Simulation summary

[PBEsol ΔSCF on HSE06 geometries] nitrided SiO2 on (110) silicon, Si atom (bonded to 3 Si at 2.34 to 2.37 Å; 0.0 Å from the defect's centre; 0.4 Å into the Si from the interface) at a Si dangling bond (backed by three Si, a centre of the Pb family) (charge -1; 0.4 Å into the Si from the interface) in a stack (remark: atoms' shifts narrowly missed their lab check; one small model of the interface; the frozen core made Si's shifts 12% too large in test molecules): core-level Si 2p binding-energy shift (relative to the mean line inside the Si without the defect) = -1.38 eV, initial-state part of the Si 2p shift (relative to the mean line inside the Si without the defect) = -1.42 eV, final-state (screening) part of the Si 2p shift (relative to the mean line inside the Si without the defect) = 0.04 eV
[optB88-vdW//rev-vdW-DF2] the reaction CH3N(CH)CH3* → CH3N(C)CH3* + H* on Al/Ni-terminated NiAl(110) (remark: the same calculation in rev-vdW-DF2 missed its lab check): activation barrier from the adsorbed reactant = 0.93 eV